* Mn₃La₂K₂O₁₀ in I4/mmm: r²SCAN net spin moment 0.53 μB per atom
* Cr₆Na₂O₁₃ in C2/m: PBE+U net spin moment 0.57 μB per atom
* CdNiPd₂ in Pmm2, ferromagnetic: TPSS net spin moment 0.09 μB per atom
* In₂Fe₃ in R3̄m, (0001) plane strained biaxially by +1%: GGA-PBEsol net spin moment 1.18 μB per atom
* Ni (nickel): LDA (VWN) net spin moment 0.61 μB per atom; vs experiment: saturation moment per atom = 0.6 μB (bulk)
* Mn₃TeO₆ (manganese orthotellurate) in R3̄, (112̄0) plane strained biaxially by -1.5%: LDA+U (remark: not the ground state) net spin moment 1.50 μB per atom
* NbVO₄ in Cmmm: r²SCAN net spin moment 0.32 μB per atom
* MnPbF₄ in I4₁/a: r²SCAN net spin moment 0.00 μB per atom
* CrCoTa in P3m1: GGA-PBE net spin moment 1.03 μB per atom
* Ni₅PtFe₂ in Pmm2: vdW-DF-C09 net spin moment 1.17 μB per atom
* MnTiO₃ (manganese titanate) in R3c, (0001) plane strained biaxially by +3%: GGA-PBE net spin moment 0.00 μB per atom
* Mn₂SO₄F₂ in C2/c: PBE+U net spin moment 0.00 μB per atom
* CoMgNa₂F₇ in Imma: PBE+U net spin moment 0.00 μB per atom
* Li2VFeS4 in C2/m: GGA-PBEsol net spin moment 0.24 μB per atom
* TlMnBO3 in P63/mmc: r²SCAN net spin moment 0.00 μB per atom
* SrV2Sb2O7 in R32: PBE+U net spin moment 0.00 μB per atom